First-principles data

* amorphous SiO2 with 4.1 OH per nm², MoCl5 adsorbed on a full inhibitor layer of butyltrihydroxysilane (bound by Si(nBu)(OH)3 + H* → SiC4H11O2* + H2O; 2.8 per nm²), 1.45 nm² cell: r²SCAN+rVV10 (remark: not checked against measurements; one patch of a glass that a learned potential made; the slab has a lower form) adsorption energy for molecular (undissociated) adsorption, negative if favourable -1.09 eV
* bare (111) face of copper, bis(ethylcyclopentadienyl)ruthenium adsorbed on a full inhibitor layer of hexafluoroacetylacetone (enol) (bound by Hhfac → C5HO2F6* + ½ H2; 2.7 per nm²), less one molecule per cell,, simulation cell cross-section 1.48 nm²: rev-vdW-DF2//r²SCAN+rVV10 (remark: not checked against measurements; the inhibitors move aside, over an unknown barrier) adsorption energy for molecular (undissociated) adsorption, negative if favourable -1.10 eV
* bare (0001) face of ruthenium, methoxo(methyl)bis(methylcyclopentadienyl)hafnium adsorbed, simulation cell cross-section 1.01 nm²: rev-vdW-DF2//r²SCAN+rVV10 (remark: this method missed its lab check on desorption; crowded by its periodic images; the adsorbed molecule has a nearly broken bond) adsorption energy for molecular (undissociated) adsorption, negative if favourable -1.85 eV
* bare Mo(110), MoO2Br2 adsorbed on a full inhibitor layer of aniline (bound by aniline → C6H6N* + ½ H2; 2.6 per nm²), 1.54 nm² cell: r²SCAN+rVV10 (remark: not checked against measurements; the adsorbed precursor has a lower state, perhaps behind a barrier; the inhibitors move aside, over an unknown barrier) adsorption energy for molecular (undissociated) adsorption, negative if favourable -1.41 eV
* bare (110) face of tungsten, tetrakis(tert-butoxo)hafnium adsorbed on a full inhibitor layer of trimethoxy(propyl)silane (bound by Si(nPr)(OMe)3 → SiC5H13O2* + CH2O* + ½ H2; 2.0 per nm²), less one molecule per cell,, simulation cell cross-section 1.48 nm²: optB88-vdW//r²SCAN+rVV10 (remark: not checked against measurements; the reference layer relaxed to a lower form) adsorption energy for molecular (undissociated) adsorption, negative if favourable -1.61 eV
* amorphous HfO2 surface with an OH density of 6.7 nm⁻², tetrakis(dimethylamido)hafnium adsorbed on a full inhibitor layer of methoxytrimethylsilane (bound by SiMe3(OMe) + H* → SiC3H9* + CH4O; 2.5 per nm²), less one molecule per cell,, simulation cell cross-section 1.19 nm²: HSE06-D3(BJ)//r²SCAN+rVV10 (remark: not checked against measurements; one patch of a glass that a learned potential made) adsorption energy for molecular (undissociated) adsorption, negative if favourable -1.19 eV
* amorphous Si3N4 film surface with NH2 and NH site densities of 4.3 and 4.3 nm⁻², respectively, tricarbonyl(2,3-dimethylbutadiene)ruthenium adsorbed on a full inhibitor layer of acetic acid (bound by AcOH + NH2* → C2H3O2* + NH3; 4.3 per nm²), less one molecule per cell,, simulation cell cross-section 1.16 nm²: HSE06-D3(BJ)//r²SCAN+rVV10 (remark: not checked against measurements; one patch of a glass that a learned potential made; the slab has a lower form) adsorption energy for molecular (undissociated) adsorption, negative if favourable -0.82 eV
* amorphous Ta2O5 surface with an OH density of 4.7 nm⁻², tricarbonyl(trimethylenemethane)ruthenium adsorbed on a full inhibitor layer of aniline (bound by aniline + OH* → C6H6N* + H2O; 3.9 per nm²), simulation cell cross-section 1.27 nm²: optB88-vdW//r²SCAN+rVV10 (remark: not checked against measurements; one patch of a glass that a learned potential made; the slab has a lower form) adsorption energy for molecular (undissociated) adsorption, negative if favourable -0.74 eV
* amorphous Al2O3 with 7.2 OH per nm², Mo(CO)6 adsorbed on a full inhibitor layer of 1-octanethiol (bound by OctSH + OH* → C8H17S* + H2O; 4.5 per nm²), 1.11 nm² cell: HSE06-D3(BJ)//r²SCAN+rVV10 (remark: not checked against measurements; one patch of a glass that a learned potential made; the slab has a lower form) adsorption energy for molecular (undissociated) adsorption, negative if favourable -0.44 eV
* bare TiN(100), H2 adsorbed on a full inhibitor layer of aniline (bound by aniline → C6H6N* + ½ H2; 4.5 per nm²), 1.78 nm² cell: rev-vdW-DF2//r²SCAN+rVV10 (remark: r2SCAN+rVV10 missed its lab check on layers' densities and losses) adsorption energy for molecular (undissociated) adsorption, negative if favourable -0.18 eV